Calculated properties

Compound  System  Functional  Wiberg bond order from Si to the ligand's alcohol O  WBI of the Si–O bond to the ligand's carboxyl group  Minimum Si–OH Wiberg bond order  Highest Wiberg bond index (WBI) between Si and a hydroxide ligand
aqueous [Si(C2H2O3)(OH)3]⁻ ion  trigonal bipyramidal, singlet, ligand bound by 1 alcohol O and 1 carboxyl O; ligand, in any protonation state: glycolate  ωB97M-V/SMD//B3LYP-D4 with no outer waters  0.66  0.36  0.63  0.70